First-principles data

- orthorhombic ZrMoGe (Cmce, no. 64): linear response in r2SCAN electron-phonon coupling constant λ 0.79
- orthorhombic TiNb₃ (Immm, no. 71): linear response in PBEsol electron-phonon coupling constant λ 1.39
- hexagonal NbAl₅ (P6̄2c, no. 190): linear response in PBEsol electron-phonon coupling constant λ 0.72
- trigonal Tb₂ScSe₃ (P3̄m1, no. 164): linear response in r2SCAN electron-phonon coupling constant λ 0.99
- cubic ThB₁₂ (Fm3̄m, no. 225): linear response in r2SCAN electron-phonon coupling constant λ 0.29
- orthorhombic ordered Na₀.₅Li₀.₅C₆ (Immm, no. 71): linear response in PBEsol electron-phonon coupling constant λ 0.38
- BaLaN4 (C2): linear response in r2SCAN electron-phonon coupling constant λ 0.47
- cubic LiAl₇ (Fm3̄m, no. 225), spin-orbit: if heavy: linear response in r2SCAN electron-phonon coupling constant λ 0.40
- NaCl-type InAs: linear response in r2SCAN electron-phonon coupling constant λ 1.12
- orthorhombic Nb₁₉Ge₅ (Pmmm, no. 47), spin-orbit: if heavy: linear response in r2SCAN electron-phonon coupling constant λ 1.43
- cubic ZrB₁₂ (Fm3̄m, no. 225), spin-orbit: if heavy: linear response in r2SCAN electron-phonon coupling constant λ 0.70
- ScTe (P4/nmm): linear response in PBEsol electron-phonon coupling constant λ 0.43
- tetragonal TiAl₇ (P4/mmm, no. 123): linear response in PBEsol electron-phonon coupling constant λ 0.64
- Al3S4 (Fd-3m), spin-orbit: if heavy: linear response in r2SCAN electron-phonon coupling constant λ 0.41
- tetragonal MgB₂ (I4₁/amd, no. 141): linear response in r2SCAN electron-phonon coupling constant λ 0.36; vs expt.: MgB2 (P6/mmm): electron–phonon coupling constant = 0.9 (by McMillan's formula, from measured Tc and average phonon energy, mu* = 0.1 assumed)
- orthorhombic YTcRu (Cmcm, no. 63): linear response in r2SCAN electron-phonon coupling constant λ 0.66